Task: estimate the HSE06-D3(BJ) on r²SCAN+rVV10 geometries result for a bilayer of GaSe-type Ga2SeTe (Se-Ga-Ga-Te from the bottom) on GaSe-type Ga2SeTe (Te-Ga-Ga-Se from the bottom) in AbbA BccB stacking (sites lettered from the bottom, anions in capitals) (remark: not checked against measurements).
Answer: potential step ΔV (upper minus lower vacuum) -5.8 mV

Task: estimate the r²SCAN with HSE06 band edges result for interstitial Fe in ferroelectric LiTaO3 in R3c (remark: a lower state may be missing; less sure for a partly filled d or f shell; the host's gap is unsure; the guest may have taken a host atom's site).
Answer: trap level Et − Ev (3+/2+) 3.29 eV, trap depth Ec − Et (3+/2+) 2.15 eV, trap level Et − Ev (2+/+) 4.49 eV, trap depth Ec − Et (2+/+) 0.94 eV, trap level Et − Ev (+/0) 4.88 eV and trap depth Ec − Et (+/0) 0.56 eV

Q: What does rev-vdW-DF2 give for the elementary step NH₃(ads) + Cl(ads) → NH₂(ads) + HCl(ads) on the Si-terminated (110) surface of Mo₅Si₃?
A: The transition-state N–H bond length for the bond being broken is 1.43 Å, the dTS(H-Cl), forming bond is 1.50 Å, the magnitude of the TS imaginary frequency with the slab atoms held fixed is 740 cm⁻¹, the q_Bader(ads) at the TS is -0.53 e and the ZPE correction to Ea,fwd is -0.18 eV.

Q: What does optB86b-vdW on r²SCAN geometries give for W diffusion via vacancies in Al₃Ru₂ in I4/mmm, no. 139 (substituting for Ru, as a complex with a vacant Ru site) (remark: not checked against measurements)?
A: The Eb(solute–vacancy), with Eb > 0 for attraction is 0.26 eV.

Task: estimate the GGA-PBEsol result for AuAl₂ (gold dialuminide) in Fm3̄m, no. 225 (cubic fluorite, shear plane (001), shear direction [110], all other σij = 0).
Answer: true shear stress at a shear strain of 1.4% 0.69 GPa, true shear stress at a shear strain of 3.5% 1.70 GPa, true shear stress at a shear strain of 7% 3.55 GPa and true shear stress at a shear strain of 10.5% 5.49 GPa

Task: estimate the r²SCAN on HSE06 geometries result for Se on a lattice site (Se_C) in C (carbon) in Fd3̄m, no. 227 (charge +1, spin 1/2, about Cs symmetry, nucleus: C with 4 C at 1.52 to 1.56 Å, 2.46 Å from the atom with the most spin).
Answer: Voronoi spin population of the atom 0.022 electrons

Q: What does HSE06 (partly with r²SCAN force constants) + T-matrix and Boltzmann transport give for C on O's site in β-Ga2O3 in C2/m (threefold (two tetrahedral Ga neighbors) O site, charge -1, 1 unpaired electron, no free-carrier scattering, 1e20 defects/cm³) (remark: the same calculation in r2SCAN missed its lab check on dopants that give free carriers; leaves out scattering by the defect's spin or reorientation; the longest shear waves are probably too slow)?
A: The average defect scattering rate of 1 THz phonons from mass contrast alone is 0.00023 ns⁻¹.

Q: What does rev-vdW-DF2 on r²SCAN+rVV10 geometries give for the reaction Si-O + CH3OH → Si-OCH3 + H-O of one molecule with one Si-O bond in non-crystalline HfSiO₄ (for one representative 1.62 Å Si–O bond, attacked Si coordinated by 4 O, leaving O by 2 Si, Si–O–Si angle 133°) (remark: not checked against measurements; a learned potential made the glass; the search is unsure in glasses with a metal)?
A: The pre-reactive complex energy relative to the separated reactants (free molecule and empty glass) is 1.24 eV.

Task: estimate the ωB97M-V//r²SCAN+rVV10 result for the reaction H(g) + F* → HF(g) (abstraction by a radical) at a surface Si atom on 4H-SiC (112̄0) surface with the remaining sites H-covered (neighbouring C site occupied by H, cell area 1.07 nm²) (remark: not checked against measurements).
Answer: precursor-state adsorption energy before reaction (negative = bound) 0.03 eV, net reaction energy including product desorption, from separated reactants to separated products 0.89 eV, reaction energy from separated reactants to adsorbed products, before desorption 0.63 eV and product desorption energy 0.25 eV

Task: estimate the RPBE//rev-vdW-DF2 result for SiCH₃ at Ni-terminated Ni₂Si(100) (δ phase, b < a < c axis convention) precovered by 13.4 Si per nm² (cell cross-section 1.05 nm^2) (remark: the same calculation in rev-vdW-DF2 missed its lab check on clean surfaces).
Answer: formation energy referenced to gas-phase CH₄, SiH₄ and H₂ 0.28 eV and ΔE_ads relative to the clean surface (positive = weaker adsorption) 0.56 eV

Q: What does r2SCAN meta-GGA give for Co diffusion via vacancies in Al₃Ni₂ in P3̄m1, no. 164 (substituting for Al, as a complex with a vacant Al site) (remark: in the lowest pair an atom of Ni has filled the Al vacancy and left its own site empty)?
A: The cobalt Bader net charge in the minimum-energy state is -0.46 e, the μ(Co) in the lowest-energy state is 1.83 μB, the defect relaxation volume in the ground state is -10.2 Å³, the closest Co-Ni contact in the lowest-energy structure is 2.43 Å and the closest Co-Al contact in the lowest-energy structure is 2.60 Å.

Task: estimate the r²SCAN with HSE06 band edges result for interstitial Fe in YAG (Y3Al5O12) in Ia-3d (remark: a lower state may be missing; the carriers may be the host's own; a charge may not be stable).
Answer: max. stable charge state q 4 e

Q: What does r²SCAN ΔSCF on r²SCAN+rVV10 geometries give for a C atom (in a molecule with no bond to the surface; bonded to 2 H and 2 C) of intact adsorbed (2,4-dimethylpentadienyl)(ethylcyclopentadienyl)ruthenium on hydroxylated (0001) surface of α-Al₂O₃ with a bridging OH density of 15.3 nm⁻² (areal coverage of 0.73 per square nanometer) (remark: its lab check passed, but had no case like this)?
A: The binding energy Eb of the carbon 1s level with respect to the vacuum level of the surface without adsorbates (calibrated to one measured line) is 289.74 eV.

Task: estimate the r²SCAN ΔSCF on HSE06 geometries result for an O atom (bonded to 3 Hf at 2.05 to 2.08 Å; 1.4 Å from the defect's centre; 2.6 Å into the amorphous HfO2 from the SiO2/HfO2 interface nearest the channel's upper face) at an O vacancy (charge 0; 1.6 Å into the amorphous HfO2 from the SiO2/HfO2 interface nearest the channel's upper face) in a stack of HfO₂/SiO₂ gate stack on Si(001) (remark: atoms' shifts narrowly missed their lab check; one small model of the interface; atoms move off their sites; the defect has rebonded away from its first site; without the defect, a final state kept from drawing electrons into an empty level).
Answer: O 1s BE shift vs. the same atom without the defect 0.00 eV

Task: estimate the r2SCAN meta-GGA result for H interstitial near SiO₂ on both polar faces of Al₀.₂₅Ga₀.₇₅N (1.5 Å into amorphous SiO₂ from interface 1 (metal-polar Al₀.₂₅Ga₀.₇₅N(0001)/SiO₂), bonded to 1 O at charge +1 and to 1 Ga at charge -1) (remark: one site in one model; shallow levels aren't counted).
Answer: q(EF = E_VBM), Al₀.₂₅Ga₀.₇₅N 1 e and stable charge state at the CBM of Al₀.₂₅Ga₀.₇₅N -1 e

Q: What does r²SCAN ΔSCF give for an O atom (of a hydroxyl; neighbours Ga at 1.97 Å (which has 4 O), In at 2.16 Å (5 O), Zn at 2.35 Å (5 O); H at 0.994 Å; 0.99 Å from the defect) at interstitial H (charge +1; as a hydroxyl; nearest metals Ga at 2.3 Å, In at 2.5 Å, Ga at 2.8 Å, In at 2.9 Å and Zn at 3.0 Å) in amorphous oxide with a metal composition of In:Ga:Zn = 5:1:3 (remark: a learned potential made the glass; includes a lasting rearrangement of the glass; without the cell's charged background, about 0.2 eV higher per unit of positive charge)?
A: The O 1s core-level binding energy shift relative to the O average in the defect-free film is 1.74 eV.